First-principles data

Task: estimate the DFT-HSE06 result for a vacant O site (Va_O) in K3SmP2O8 (P2_1/m, no. 11) (site 2e at 0.94 0.25 0.9) (remark: further charges may be stable; By its imaginary polar vibration the perfect crystal would distort at 0 K, and these numbers are for the undistorted form; 4f levels left out).
Answer: transition level above valence band (+2/+1) 1.95 eV, transition level below conduction band (+2/+1) 4.88 eV, transition level above valence band (+1/0) 2.66 eV and transition level below conduction band (+1/0) 4.18 eV

Task: estimate the r2SCAN+rVV10 with HSE06 band edges result for C on Sb's site in KSb (P21/c) (site 4e at 0.32 0.6 0.29).
Answer: emission width at 300 K (hole capture at charge -1) 0.30 eV

Q: What does DFT-HSE06 give for N on O's site in Cu2HgO4 (I41/a)?
A: The transition level above valence band (+1/0) is 0.90 eV, the transition level below conduction band (+1/0) is 0.71 eV, the transition level above valence band (0/-1) is 1.51 eV and the transition level below conduction band (0/-1) is 0.09 eV.

Task: estimate the DFT-HSE06 result for a Hf–vacancy defect pair (Hf_In–Va_In) in ZnGaInO4 (P2/m, no. 10) (an ordered alloy) (remark: the host may rearrange around Hf_In–v_In(+1); Hf_In–v_In can rearrange into a lower defect; the host may rearrange around v_In(0)).
Answer: binding energy (positive if they attract) (Hf_In(+1) + v_In(0) → Hf_In–v_In(+1)) 0.66 eV

Q: What does DFT-HSE06 give for a vacant S site (Va_S) in In2Ag2Se3S (C2, no. 5)?
A: The transition level above valence band (+2/0) is 0.36 eV and the transition level below conduction band (+2/0) is 0.81 eV.

Q: What does r2SCAN+rVV10 give for a (100) slab of InGeS3 (C2/m, no. 12) (top layer S, then S and InGe)?
A: The tensile surface stress averaged over directions is 0.1 N/m.

Q: What does DFT-HSE06 give for a (100) slab of Hg3Te2Br2 (I2_13, no. 199) (top layer a half-occupied layer of Br, then a half-occupied layer of Hg, a half-occupied layer of Br and Hg, from the bulk band edges)?
A: The ionization energy is 7.00 eV.

Task: estimate the DFT-r2SCAN result for a (10-10) slab of Bi2NdLi3 (P-3m1, no. 164) (top layer Li (out of LiBi), then Bi (out of LiBi) and LiNd).
Answer: tensile surface stress averaged over directions 0.6 N/m

Task: estimate the r2SCAN with HSE06 band edges result for Si on As's site in NH4ScAs2O7 (P21/c) (site 4e at 0.13 0.59 0.83) (remark: The perfect crystal gains by a distortion that a defect or a carrier set off in another calculation, so it is probably unstable at 0 K, and these numbers are for the undistorted form).
Answer: transition level above valence band (+1/0) 0.25 eV, transition level below conduction band (+1/0) 5.64 eV, transition level above valence band (0/-1) 1.57 eV and transition level below conduction band (0/-1) 4.32 eV

Q: What does DFT-r2SCAN give for a (001) slab of Al2ZrSc (P4/mmm, no. 123) (top layer Al, then Zr)?
A: The work function is 3.80 eV.

Q: What does r2SCAN+rVV10 with HSE06 band edges give for a substitutional Li impurity at the Cd site (Li_Cd) in ordered Hg0.5Cd0.5S (Pna2_1, no. 33) (in the growth that favours it most)?
A: The formation energy with Fermi level in mid gap is 0.41 eV.

Q: What does DFT-HSE06 give for an As–Zn defect pair (As_N–Zn_Ga) in GaN (remark: As_N–Zn_Ga can rearrange into a lower defect)?
A: The binding energy (positive if they attract) (As_N(+1) + Zn_Ga(0) → As_N–Zn_Ga(+1)) is 1.25 eV, the binding energy (positive if they attract) (As_N(+1) + Zn_Ga(-1) → As_N–Zn_Ga(0)) is 1.16 eV and the binding energy (positive if they attract) (As_N(0) + Zn_Ga(-1) → As_N–Zn_Ga(-1)) is 0.11 eV.